First-principles data

Calculations on the niobium tungsten molybdenum silicide Nb$_{2}$WMoSi$_{8}$ in Cmm2, no. 35 with BEEF-vdW yield a density of electronic states g(E) within roughly 0.4 eV on either side of the Fermi level of 0.265 states/eV per atom.
Calculations on the Ca-Pb-Ag-Bi compound Ca$_{3}$PbAg$_{4}$Bi$_{4}$ in Cm, no. 8 with r2SCAN meta-GGA yield a density of electronic states g(E) within roughly 0.4 eV on either side of the Fermi level of 0.089 states/eV per atom.
Calculations on a neutral Cd-on-Hg antisite (next to 4 Te) in CdHgSeTe in P3m1 (48-atom cell, from the pure elements) with GGA-PBEsol yield an E$_{form}$ of -0.47 eV.
Calculations on the (101) surface of AuAg5 in P4/mmm (11.2 Å film) with SCAN+rVV10 yield a WF of 4.42 eV.
With r2SCAN+SOC, we obtain for a (110) slab of Zr-Nb-Bi compound Zr$_{2}$NbBi in P4/mmm, no. 123 (15.5 Å film) a density of electronic states g(E) within roughly 0.2 eV on either side of the Fermi level of 0.732 states/eV per atom.
With GGA-PBEsol, we obtain for the copper germanide Cu$_{8}$Ge in I4/mmm, no. 139 a formation energy from the elements of -0.02 eV per atom.
Calculations on Fr8Pd4SbAs3 in Imm2 with PET-MAD-S 1.6 (machine-learned potential) yield a formation energy from the elements of -0.43 eV per atom.
Calculations on the Ta-V-Pt compound Ta$_{3}$VPt$_{12}$ in Fmm2, no. 42 with GGA-PBEsol yield a formation energy from the elements of -0.66 eV per atom.
With r2SCAN meta-GGA, we obtain for the neutral Cd$_{\mathrm{Zr}}$ defect in cadmium zirconium fluoride CdZrF$_{6}$ in Fm$\bar{3}$m, no. 225 (32-atom cell) a total spin magnetic moment of the cell of 2 μ_B and a maximum local spin moment of 0.320 μ_B.
Calculations on a (100) slab of Ni-Zn-Al compound Ni$_{4}$ZnAl in C2/m, no. 12 (3.8 Å film) with HISS yield a density of electronic states g(E) within roughly 0.2 eV on either side of the Fermi level of 0.589 states/eV per atom.
Calculations on the zinc telluride ZnTe in Pmmn, no. 59 with r2SCAN meta-GGA yield a formation energy from the elements of -0.47 eV per atom. When ZnTe (F-43m) is measured, the formation enthalpy is -30 kcal/mol, or -0.65 eV/atom (298 K).
With r2SCAN meta-GGA, we obtain for the Ag-Mn compound Ag$_{7}$Mn in P$\bar{1}$, no. 2 a density of electronic states g(E) within roughly 0.4 eV on either side of the Fermi level of 0.321 states/eV per atom, a spin polarization near E$_{F}$ of -20.51 % and a maximum local spin moment of 4.330 μ_B.